Computed values

Calculations on cubic CuInPtSc (F-43m, cubic) with HSE06 yield a bulk modulus of 128 GPa.